Computed values

Calculations on hexagonal Y₂ScGa₆ (space group P6/mmm) with TM (remark: doubtful: it relaxed to a cell whose proportions differ from the given one's by over 8%) yield an E_form of -0.69 eV per atom.
Calculations on cubic TiCuRhGa (space group F-43m) with HSE06 yield a calculated bandgap of 0.00 eV.
With HSE06, we obtain for HfTa2Mo3C6 (space group P4/mmm) a calculated bandgap of 0.00 eV.
With HISS, we obtain for ZrNbAlC (space group P-6m2) a density of states N(E) averaged over approximately E_F ± 0.2 eV of 0.274 states/eV per atom.
With EAM (force field), we obtain for tetragonal Ni₅Ag (space group P4/mmm) a frequency of the lowest Γ-point optical mode (negative values denote imaginary frequencies) of 70.93 cm-1.
Calculations on Hf2N2Se (space group P-3m1) with mTASK yield a calculated lowest direct bandgap of 2.792 eV.
With M08-SO, we obtain for orthorhombic AlGa₂NAs₂ (space group Imm2) a calculated bandgap of 2.54 eV.
Calculations on CuNb2Sb3 (space group P-4m2) (+1.5% uniaxial strain along [001]) with PBEsol yield an atomic volume of 19.4 Å³/atom.